[HSE06 hybrid DFT] rutile MgF2 (P42/mnm), interstitial Ru: shortest Ru–F separation, defect charge +4 = 1.88 Å, shortest Ru–F separation, defect charge +3 = 1.97 Å, shortest Ru–F separation, defect charge +2 = 2.01 Å, shortest Ru–F separation, defect charge +1 = 2.06 Å, shortest Ru–F separation, defect charge 0 = 2.12 Å, shortest Ru–F separation, defect charge -1 = 2.08 Å